We ran r2SCAN on Cd₄ZnSeSTe₃ [Cm, no. 8] and found that its V/N is 30.3 Å³ per atom.
When In₅Cu₁₀B₅Se₁₈Br₂ [P1, no. 1] (dopants far apart) is calculated with HSE06, the calculated widest DOS gap near the Fermi level EF is 1.270 eV and the calculated gap between the highest occupied and lowest unoccupied levels is 1.270 eV.
We ran r2SCAN on a neutral native N interstitial (Nᵢ) in FeCa₆N₅ [P6₃/mcm, no. 193] (24-atom cell, chemical potentials of the pure elements) and found that its ΔEf is 0.16 eV.
When the (100) surface of NiRhP [P4/nmm, no. 129] (8.7-Å-thick slab) is calculated with MACE-MPA-0 (machine-learned potential), the surface energy is 1.62 J m⁻².
We ran SevenNet-l3i5 (machine-learned potential) on MgBe3Cd2Se6 [P1] and found that its aggregate shear-wave velocity VS is 2.194 km/s and its ΘD (elastic) is 258.6 K.
We ran optB88-vdW on Cu substituting for Ru in hcp Ru [P63/mmc] (under +1.6% of biaxial strain in the (0001) plane, 6.25% Cu) and found that its density of states within about 0.4 eV of the Fermi energy is 0.933 states/eV per atom.
When the (001) surface of Ag8Sn [I4/mmm] (6.1 Å film) is calculated with HSE06 (remark: doubtful: it includes the strain energy of another functional's geometry), the surface energy is 0.80 J m⁻².
When Al₃NiPt₂Ti₃ [P6̄2m, no. 189] is calculated with HSE06, the elastic stiffness constant C33 is 197.1 GPa, the elastic stiffness constant C44 is 104.0 GPa, the maximum phonon frequency at Γ (simulation cell) is 367.3 cm-1, the Poisson's ratio (Voigt–Reuss–Hill average) is 0.300, the polycrystalline longitudinal elastic wave velocity vl is 5.791 km/s and the aggregate shear-wave velocity VS is 3.098 km/s.
We ran MACE-MPA-0 (machine-learned potential) on a neutral Pt-on-Ge antisite (site 1 of 3) in Ti4Pt4Ge3Si [Cm] (36-atom cell, from the pure elements) and found that its ΔEf is 1.06 eV.
When V₂MgO₂F₈ [C2/m, no. 12] is calculated with r²SCAN+D3(BJ), the V/N is 13.9 Å³ per atom.
We ran mBEEF on NbTaSrBaO₆ [F4̄3m, no. 216] and found that its E_form is -3.07 eV atom⁻¹.
We ran PET-OMat-S (machine-learned potential) on Ir₅WTi₆ [Cmmm, no. 65] and found that its compression modulus is 213 GPa.